Calculated properties

## FeNi$_3$Ge$_4$ (Pm)
r²SCAN results
total magnetic moment per atom: 0.00 Bohr magnetons per atom

## Cs$_7$(CN)Cl$_6$ (P1)
HSE06 results
theoretical smallest direct band-gap energy E$_g$,dir: 6.51 eV

## YZn$_2$MoO$_6$ (Pca2$_1$)
r²SCAN results
largest site-resolved magnetic moment: 0.38 Bohr magnetons
magnetic polarization J: 0.00 T
energy of the lowest non-ferromagnetic order relative to the ferromagnetic state: -16.7 meV per magnetic atom

## SbS$_2$ (P2$_1$)
r2SCAN+rVV10 results
total magnetic moment per atom: 0.00 Bohr magnetons per atom

## AgTiNbO5 (P-1)
r²SCAN results
theoretical smallest direct band-gap energy E$_g$,dir: 2.09 eV

## Co$_2$Al$_2$S$_5$ (C2)
r2SCAN+rVV10 results
heat of formation: -0.90 eV/atom

## YNiTiS$_5$ (P1)
r2SCAN+rVV10 results
largest site-resolved magnetic moment: 0.70 Bohr magnetons
magnitude of the spin polarisation of the Fermi-level density of states: 0.00 %

## ordered MnSb$_{0.5}$As$_{0.5}$ (P$\bar{6}$m2), double counting: fixed, bands: r2scan, kelvin: 600
r2SCAN+DMFT at 600 K with a fixed double counting, paramagnetic results
DMFT gap in the paramagnetic phase: 0.0 eV
maximum single-axis long-lived local moment of the paramagnetic phase from DMFT: 3.30 Bohr magnetons
maximum DMFT instantaneous local moment √⟨m_z²⟩: 3.52 Bohr magnetons

## GaC3N5 (Pmmn)
r2SCAN+rVV10 results
heat of formation: -0.03 eV/atom

## RuCuZn$_2$ (Fm$\bar{3}$m)
r²SCAN results
heat of formation: -0.05 eV/atom

## ScRhIr5SnB (Imm2), (011) surface
r²SCAN results
surface energy per unit area: 2.20 J/m2

## Ti$_3$CrCo$_4$Si$_4$ (Pm), double counting: fixed, bands: pbesol, kelvin: 600
PBEsol+DMFT at 600 K with a fixed double counting, paramagnetic results
DMFT gap in the paramagnetic phase: 0.0 eV
effective mass enhancement from dynamical mean-field theory: 1.62
γ per formula unit (DMFT): 41.1 mJ/(mol K²)
maximum single-axis long-lived local moment of the paramagnetic phase from DMFT: 1.28 Bohr magnetons
maximum DMFT instantaneous local moment √⟨m_z²⟩: 2.38 Bohr magnetons

## LaVMn2 (P4/nmm)
r²SCAN results
heat of formation: -0.05 eV/atom

## ordered Mg$_{0.5}$Zn$_{0.5}$O (Pmc2$_1$)
AFQMC on cohesion (against r2SCAN) results
cohesive energy correction ΔE$_{coh}$ from AFQMC: -0.03 eV/atom

## MnFeF$_5$ (Cmcm)
r2SCAN+U results
density ρ: 3.63 g/cm3
formation energy ΔE$_{cp}$ relative to the most competing phases: 28 meV per atom

## Sr$_3$Fe$_2$B$_4$C$_4$AsP (Aea2)
r²SCAN results
density ρ: 4.51 g/cm3
atomization energy per atom: 5.58 eV/atom
D(E$_F$): 0.047 per eV per atom

## TiCrGe(1 1 2) surface (Pnma)
r²SCAN results
work function: 4.32 eV

## Ca$_3$Si$_4$(10$\bar{1}$3) surface (P6$_3$/m)
r²SCAN results
remark: may be polar
surface energy per unit area: 1.00 J/m2

## SrZnSn$_5$ (Pbam)
r²SCAN results
heat of formation: -0.25 eV/atom

## AuGe$_2$O$_3$(BO$_3$) (C2/c)
r²SCAN results
density ρ: 6.29 g/cm3
formation energy ΔE$_{cp}$ relative to the most competing phases: 81 meV per atom
atomization energy per atom: 5.10 eV/atom

## Cu2NiIn (P3m1)
r²SCAN results
total magnetic moment per atom: 0.00 Bohr magnetons per atom

## Ti$_3$RuGa$_2$Ge$_3$ (P6$_3$/mcm)
r²SCAN results
heat of formation: -0.28 eV/atom

## chalcopyrite BeSiAs$_2$ (I$\bar{4}$2d)
r²SCAN results
incompressibility: 84 GPa

## Ga2SbP (I-42d)
r²SCAN results
electronic dielectric permittivity ε$_{el}$ (r2SCAN meta-GGA): 12.23

## Mn$_3$Al (I4/mmm)
r²SCAN results
largest site-resolved magnetic moment: 3.61 Bohr magnetons
magnetic polarization J: 0.44 T
magnitude of the spin polarisation of the Fermi-level density of states: 79 %

## Ta$_2$MoFe$_6$ (R$\bar{3}$m)
r²SCAN results
shear modulus μ: 109 GPa
tensile modulus: 276 GPa

## tavorite-type LiNi(SO$_4$)F
r2SCAN+U results
incompressibility: 73 GPa

## Be$_2$B$_6$O$_{11}$ (P$\bar{1}$), compare: mixture
RPBE results
V$_{RPBE}$: 7.44 Å^3/atom
RPBE formation energy: -2.242 eV/atom

## GaTiSbO$_6$ (Pbcn)
r2SCAN+rVV10 results
heat of formation: -2.35 eV/atom

## CsPaTe$_3$ (P6$_3$/mmc), no spin
HSEsol results
theoretical electronic band gap: 0.22 eV

## Zn$_9$Be$_2$Mn$_2$As$_2$Te$_{10}$ (P3m1)
r2SCAN+rVV10 results
mean atomic volume: 25.6 Å^3/atom

## CuScZrS$_4$(0 0 1) surface (Imma)
r²SCAN results
surface energy per unit area: 0.61 J/m2